{"compound": "gas-phase ligand-exchange reaction HfI₄ + SiCl₄ → HfClI₃ + SiCl₃I", "method": "ωB97X-D3(BJ)", "Hf-Cl distance (new bond in the first product) [Å]": 2.31, "Hf-Cl Mayer bond order (new bond in the first product)": 1.20, "Hirshfeld charge on the Hf in the first product [e]": 0.45, "Si-I distance (new bond in the second product) [Å]": 2.39, "Si-I Mayer bond order (new bond in the second product)": 1.24, "Hirshfeld charge on the Si in the second product [e]": 0.29}